DFT results

Task: estimate the r2SCAN result for rhenium at the [11̄0] tilt Σ3 (111) symmetric coincidence-site-lattice grain boundary in BCC W (solute coverage of one atom per 0.70 nm²) (remark: this method missed its lab check).
Answer: impurity segregation energy from substitutional solution in bulk tungsten, energetically most favourable site (negative if bound) -0.73 eV